[rev-vdW-DF2] van der Waals heterostructure of monolayer GaS on polar monolayer Ga2Te3 (α-In2Se3 structure), 30°-twisted 2×2-on-√3×√3 heterostructure, misfit strain in the polar layer, its octahedral side in contact, its dipole directed away from GaS (remark: not checked against measurements): conduction band offset ΔEc (GaS minus polar layer) = 1.165 eV, ECB of GaS on the vacuum scale (zero in the vacuum beneath the polar layer) = -3.281 eV